Mg-Au-In compound Mg3Au2In in P4/mmm, #123 by LDA → calculated E_gap 0.00 eV
Eu6 S1 Te5 in C2/m, #12 by HSE06 (remark: doubtful) → calculated E_gap 0.34 eV
Ga2 Mg1 N4 Si1 in I-42m, #121, external pressure of 9 GPa by DD-r2SCANH → calculated E_gap 5.36 eV
B2 Ba1 O6 Sn1 in R-3, #148, -1% (0001) biaxial strain by HISS+SOC → calculated E_gap 6.77 eV
As1 Fr2 P2 in Fmmm, #69 by HSE06 → calculated E_gap 1.20 eV
CsYRuH6 in F-43m by HSE06 → calculated E_gap 3.02 eV
Be1 Br1 Cl2 Cs1 in Cc, #9, +2.4% uniaxial strain parallel to [100] by r²SCAN → calculated E_gap 5.75 eV
As2S5 in Fdd2 by r2SCAN0 → calculated E_gap 3.94 eV; vs lab value: As2S5 (amorphous): optical gap 2.2 eV (optical absorption edge)
MgY2F8 (magnesium yttrium fluoride) in C2/m, #12 by r2SCAN+D3(BJ) → calculated E_gap 8.21 eV
rhombohedral KNbO3 in R3m by DSH → calculated E_gap 4.66 eV
BeZnSe2 (beryllium zinc selenide) in R3m, #160, uniaxial [0001] strain of +3%, laterally clamped by HSE06 → calculated E_gap 3.11 eV
Ti3MoC4 in R-3m by r²SCAN → calculated E_gap 0.00 eV
delta′-Ti2N, +1% (001) biaxial strain by rSCAN → calculated E_gap 0.00 eV
IrNiCu in I4mm, at 10 GPa by LDA → calculated E_gap 0.00 eV
Ca1 Ge1 Se1 Te1 in P2/m, #10 by DD-r2SCANH → calculated E_gap 1.97 eV
Mg-Sc-Rh compound MgScRh4 in F-43m, #216 by r2SCAN+rVV10 → calculated E_gap 0.00 eV
Hg3MoN4 (mercury molybdenum nitride) in Pmn21, #31 by LDA → calculated E_gap 0.34 eV
WPtCu in P4/nmm, +1% biaxial strain in the (110) plane by r²SCAN → calculated E_gap 0.00 eV
Ba3CaTe4 in Cmmm, +1% biaxial strain in the (001) plane by LDA → calculated E_gap 1.22 eV
Co-Ni-Pd compound CoNi3Pd2 in P3m1, #156, in the unit cell of CoNi3Cu2 by HSEsol → calculated E_gap 0.00 eV
Mg2 S1 Se1 in R-3m, #166, -2% (0001) biaxial strain by MN12-SX → calculated E_gap 3.31 eV
MgO (magnesium oxide) in P42/mnm, #136 by DSH → calculated E_gap 7.23 eV; vs lab value: MgO (Fm-3m): band gap 7.83 eV
Au-In-Sn compound AuInSn2 in P4/mmm, #123 by WC → calculated E_gap 0.00 eV
Pt3In2Te2 in R-3m by r²SCAN → calculated E_gap 0.00 eV